1. CaMn2SnO6 in R3, Co substituting for Mn (site 2 of 2), 1 in 8: r2SCAN+rVV10 substitution energy 1.93 eV
2. Rh4SiP in R-3m, As substituting for P, 1 in 4: OFR2 (remark: doubtful: it includes the strain energy of another functional's geometry) substitution energy 1.04 eV
3. orthorhombic RbTe in No. 55, Ca-on-Rb substitution (Ca(Rb)), 1-in-16 replacement: MACE-MPA-0 (machine-learned potential) substitution energy -0.60 eV
4. tetragonal CuZn8 in No. 139, Ga-on-Zn substitution (Ga(Zn)) (next to 2 Cu and 10 Zn), 1-in-24 replacement: HSE06 substitution energy 0.12 eV
5. rhombohedral BaMoO3 in No. 166, Ce-on-Ba substitution (Ce(Ba)), 1-in-7 replacement: r²SCAN substitution energy 0.73 eV
6. Al7P2As3Sb2 in R3m, Si substituting for P (site 2 of 2), 1 in 8: r2SCAN+rVV10 substitution energy 1.94 eV
7. tetragonal Nb4Mo5 in No. 139, Hf-on-Nb substitution (Hf(Nb)), 1-in-12 replacement: PET-OMAD-S (machine-learned potential) substitution energy 0.21 eV
8. cinnabar (mercury sulfide) in No. 154, Si-on-Hg substitution (Si(Hg)), 1-in-12 replacement: LDA substitution energy 0.65 eV
9. MgTiTa2O8 in C2, Bi substituting for Ti, 1 in 4: PET-OMat-S+D3(BJ) (machine-learned potential) substitution energy 6.84 eV
10. monoclinic Ga3Al3P5As in No. 3, Ge-on-Al substitution (Ge(Al)) (next to 1 As and 3 P), 1-in-6 replacement: r2SCAN+rVV10 substitution energy 2.19 eV
11. LaGa6 in P4/nbm, In substituting for Ga (5-fold site), 1 in 24: rMS-RPBEl (remark: doubtful: it includes the strain energy of another functional's geometry) substitution energy 0.24 eV
12. hexagonal silver aluminate in No. 194, Re-on-Al substitution (Re(Al)), 1-in-8 replacement: optB86b-vdW (remark: doubtful: it includes the strain energy of another functional's geometry) substitution energy 7.10 eV
13. reidite (zirconium silicate) in No. 88, Br-on-O substitution (Br(O)), 1-in-16 replacement: MACE-MPA-0 (machine-learned potential) substitution energy 5.38 eV
14. hexagonal Cu3Sn2Bi in No. 194, Sb-on-Sn substitution (Sb(Sn)), 1-in-12 replacement: r²SCAN substitution energy -0.01 eV
15. Ga6Al2Se5S3 in P3m1, P substituting for S (site 2 of 3), 1 in 9: LDA (remark: doubtful: it includes the strain energy of another functional's geometry) substitution energy 1.93 eV
16. K2Mo3As3 in P-6m2, Ta substituting for Mo (site 2 of 2), 1 in 12: HSE06 (remark: doubtful: the cell isn't fully relaxed) substitution energy -0.28 eV